DFT results

Calculations on a tungsten interstitial defect (Wᵢ) in zinc-blende aluminum arsenide in F4̄3m, no. 216 with DD-RSH-CAM (remark: a lower state may be missing; this method missed its lab check on levels) yield an emission FWHM at 300 K for hole capture in charge state 0 of 0.25 eV.
Calculations on In on Be's site in wurtzite BeO in P63mc with DD-RSH-CAM (remark: a charge may not be stable; this method missed its lab check on levels) yield an emission FWHM at 300 K for hole capture in charge state 0 of 0.89 eV.
Calculations on a titanium interstitial defect (Tiᵢ) in ordered Hf₀.₅Zr₀.₅O₂ in Cmmm, no. 65 with DFT-HSE06 (remark: a lower state may be missing; this method missed its lab check on levels) yield an emission FWHM at 300 K for hole capture in charge state +3 of 0.71 eV.
With DFT-HSE06, we obtain for molybdenum replacing dysprosium (Mo(Dy)) in cubic dysprosia (8a site, CN = 6 (O), d_avg = 2.28 Å) a PL band width W(300 K) for electron capture by the +2 state of 0.70 eV.
With DD-RSH-CAM, we obtain for a cobalt interstitial defect (Coᵢ) in wurtzite aluminum nitride (remark: a lower state may be missing; this method missed its lab check on levels) a PL band width W(300 K) for electron capture by the +2 state of 0.65 eV.
With DD-RSH-CAM, we obtain for interstitial Cu in rhombohedral YOF in R-3m (remark: a lower state may be missing; this method missed its lab check on levels) a PL band width W(300 K) for electron capture by the +2 state of 0.78 eV.
With DD-RSH-CAM, we obtain for molybdenum replacing gallium (Mo(Ga)) in cubic gallium(III) phosphide a PL band width W(300 K) for electron capture by the +1 state of 0.19 eV.
Calculations on a cobalt interstitial defect (Coᵢ) in baddeleyite (zirconium dioxide) with DFT-HSE06 (remark: a lower state may be missing; this method missed its lab check on levels) yield an emission FWHM at 300 K for hole capture in charge state +1 of 0.74 eV.
With DD-RSH-CAM, we obtain for Mg on Si's site in 3C-SiC in F-43m a PL band width W(300 K) for electron capture by the 0 state of 0.37 eV.
Calculations on chromium replacing titanium (Cr(Ti)) in rutile (titania) with DFT-HSE06 (remark: a charge may not be stable; this method missed its lab check on levels) yield a PL band width W(300 K) for electron capture by the 0 state of 0.67 eV.
Calculations on tungsten replacing hafnium (W(Hf)) in monoclinic hafnia in P2₁/c, no. 14 with DD-RSH-CAM yield a PL band width W(300 K) for electron capture by the +2 state of 0.72 eV.
Calculations on tungsten replacing germanium (W(Ge)) in cristobalite-like germanium diselenide in I4̄2d, no. 122 with DD-RSH-CAM yield a PL band width W(300 K) for electron capture by the +1 state of 0.31 eV.
With DFT-HSE06, we obtain for barium replacing scandium (Ba(Sc)) in ordered Sc₀.₁₂₅Al₀.₈₇₅N in Cm, no. 8 (alloy with ordered site occupancies) (remark: not checked against measurements) a PL band width W(300 K) for electron capture by the 0 state of 0.61 eV.
With DFT-HSE06, we obtain for interstitial W in HfSiO4 in I41/amd (remark: a lower state may be missing; this method missed its lab check on levels) a PL band width W(300 K) for electron capture by the +3 state of 0.67 eV.
Calculations on Ba on Ge's site in GeSi3 in P-4m2 (an ordered alloy) with DD-RSH-CAM (remark: this method missed its lab check on levels) yield an emission FWHM at 300 K for hole capture in charge state -1 of 0.16 eV.
Calculations on boron replacing nitrogen (B(N)) in disilicon dinitride oxide in Cmc2₁, no. 36 with DFT-HSE06 yield a PL band width W(300 K) for electron capture by the 0 state of 0.73 eV.
Calculations on S on Ge's site in diamond-cubic Ge in Fd-3m with DFT-HSE06 (remark: an unsure finite-size correction; this method missed its lab check on levels) yield an emission FWHM at 300 K for hole capture in charge state 0 of 0.18 eV.
With DFT-HSE06, we obtain for an aluminum interstitial defect (Alᵢ) in rock-salt magnesia (remark: a lower state may be missing; a charge may not be stable; this method missed its lab check on levels) an emission FWHM at 300 K for hole capture in charge state +2 of 0.97 eV.
Calculations on niobium replacing yttrium (Nb(Y)) in cubic yttria (8a site, CN = 6 (O), d_avg = 2.28 Å) with DFT-HSE06 yield an emission FWHM at 300 K for hole capture in charge state +1 of 0.71 eV.
Calculations on magnesium replacing gallium (Mg(Ga)) in indium gallium zinc oxide in R3m, no. 160 with DFT-HSE06 (remark: a lower state may be missing; a charge may not be stable; not checked against measurements) yield a PL band width W(300 K) for electron capture by the 0 state of 0.71 eV.
Calculations on hafnium replacing tantalum (Hf(Ta)) in B-tantala in C2/c, no. 15 with DD-RSH-CAM (remark: this method missed its lab check on levels) yield a PL band width W(300 K) for electron capture by the 0 state of 0.80 eV.
Calculations on sodium replacing germanium (Na(Ge)) in rutile germania in P4₂/mnm, no. 136 with DFT-HSE06 (remark: a charge may not be stable) yield a PL band width W(300 K) for electron capture by the -2 state of 0.76 eV.
With DD-RSH-CAM, we obtain for a molybdenum interstitial defect (Moᵢ) in ordered In₀.₁₂₅Al₀.₈₇₅N in Cm, no. 8 (alloy with ordered site occupancies) (remark: a lower state may be missing; this method missed its lab check on levels) a PL band width W(300 K) for electron capture by the +3 state of 0.59 eV.
With DD-RSH-CAM, we obtain for phosphorus replacing titanium (P(Ti)) in tetragonal perovskite PTO (remark: this method missed its lab check on levels) an emission FWHM at 300 K for hole capture in charge state 0 of 0.74 eV.
With DFT-HSE06, we obtain for an arsenic interstitial defect (Asᵢ) in α-silicon nitride in P31c, no. 159 (remark: a lower state may be missing; this method missed its lab check on levels) an emission FWHM at 300 K for hole capture in charge state -1 of 0.70 eV.
Calculations on rhodium replacing gallium (Rh(Ga)) in wurtzite gallium(III) nitride with DD-RSH-CAM yield a PL band width W(300 K) for electron capture by the +1 state of 0.57 eV.
Calculations on gallium replacing tin (Ga(Sn)) in rutile stannic oxide in P4₂/mnm, no. 136 with DD-RSH-CAM (remark: this method missed its lab check on levels) yield a PL band width W(300 K) for electron capture by the 0 state of 0.74 eV.
Calculations on molybdenum replacing barium (Mo(Ba)) in tetragonal BTO in P4mm, no. 99 with DFT-HSE06 (remark: the perfect host is probably unstable at 0 K) yield an emission FWHM at 300 K for hole capture in charge state +3 of 0.63 eV.
Calculations on Ga on Si's site in Si2CN4 in Aea2 with DFT-HSE06 (remark: not checked against measurements) yield a PL band width W(300 K) for electron capture by the 0 state of 0.57 eV.
With DFT-HSE06, we obtain for tantalum replacing yttrium (Ta(Y)) in YAG (yttrium aluminum garnet) an emission FWHM at 300 K for hole capture in charge state +1 of 0.69 eV.
Calculations on antimony replacing cadmium (Sb(Cd)) in wurtzite cadmium sulphide in P6₃mc, no. 186 with DD-RSH-CAM (remark: a charge may not be stable) yield a PL band width W(300 K) for electron capture by the +2 state of 0.42 eV.
Calculations on Mg on Ga's site in β-Ga2O3 in C2/m (on the 4i site with 6 O neighbours at a mean 2.00 Å) with DD-RSH-CAM (remark: a lower state may be missing; this method missed its lab check on levels) yield a PL band width W(300 K) for electron capture by the 0 state of 0.76 eV.